Simulation summary

Crystal; Symmetry; Case; Method; Remark; Surface energy γ [J m⁻²]
Ag3ZnIn8; Pm-3m, cubic; (111) slab, 11.3 Å thin film; WC; doubtful: it includes the strain energy of another functional's geometry; 0.62